Computed values

Zr substituting for Ca (20-fold site) in Ca3Pd2Au7 [C2/m] (1 in 9) was studied in HSEsol, where its density of states within about 0.4 eV of the Fermi level equals 0.365 states/eV per atom. Within r²SCAN, a two-dimensional structure of In2Ga4Te3S3 (remark: doubtful) is found to have an electron affinity of 4.1 eV. Within rMS-RPBEl, a (010)-oriented slab of RuPdO4 (~10 Å thick ({110} of the parent tetragonal lattice)) is found to have a work function of 6.2 eV. fluorite NpO2(110) surface (d_slab = 7.5 Å) was studied in GGA-PBEsol, where its magnetic moment equals 1.0 μB/atom. Within GGA-PBEsol, Pd substituting for Ru in Sr2RuNbO6 [Fm-3m] (1 in 4) is found to have a density of states within about 0.4 eV of the Fermi level of 0.422 states/eV per atom, a spin polarisation near the Fermi level of -4.09 %, a net spin moment of the cell of 0.401 μB and a largest spin moment on one atom of 0.106 μB. Within HSE, perovskite BiInO3(010) surface [No. 33] (d_slab = 8.4 Å) is found to have a calculated band gap of 3.8 eV. The (100) surface of WPtAu [P4/nmm] (9.7 Å film) was studied in r²SCAN, where its density of states within about 0.2 eV of the Fermi level equals 0.540 states/eV per atom. monoclinic Sc6SiS5(010) surface [No. 12] (d_slab = 5.5 Å) was studied in HSE, where its density of states within about 0.2 eV of the Fermi level equals 0.278 states/eV per atom. Within HSE, orthorhombic Ni2CuAl4(010) surface [No. 38] (d_slab = 6.9 Å) is found to have a calculated band gap of 0.0 eV. Neutral phosphorus on the sulfur site (P_S) in a sheet of Ag2CdP2S6 (33 atoms per supercell) was studied in GGA-PBEsol (remark: doubtful), where its net spin moment of the cell equals 0.494 μB and its largest spin moment on one atom equals 0.101 μB. Within LDA, trigonal Ni3Cu2Al(0001) surface [No. 164] (d_slab = 12.3 Å) is found to have a calculated band gap of 0.0 eV. rhombohedral PdNi3(11-20) surface [No. 166] (d_slab = 6.4 Å) was studied in r²SCAN, where its surface energy equals 2.0 J/m2. monoclinic HfNbC [No. 8] was studied in optB86b-vdW, where its calculated band gap equals 0.0 eV. Fe2Co2Ni [R3m] was studied in r²SCAN, where its volume equals 11 Å³/atom. A neutral sodium monovacancy (V_Na) in monoclinic NaZnSO4F [No. 15] (32 atoms per supercell) was studied in r2SCAN+D4, where its net spin moment of the cell equals 1 μB and its largest spin moment on one atom equals 0.058 μB. Within GGA-PBEsol, cubic Mn2FeIr [No. 225] is found to have a volume of 12 Å³/atom.